| formula | system | method | remark | C_Q(¹¹⁵In) [MHz] |
|---|---|---|---|---|
| amorphous In-Ga oxide (In:Ga = 3:1) | In atom (bonded to 6 O; 3.91 Å from the defect) at an O vacancy (charge 0; the missing O was bonded to 2 In and 2 Ga; nearest metals Ga at 1.8 Å, In at 1.9 Å, Ga at 2.2 Å, In at 2.7 Å and Ga at 3.3 Å) | HSE06 on r2SCAN geometries | such values missed their lab check, which had only other elements; a learned potential made the glass; it may ionize in a larger cell | 335 |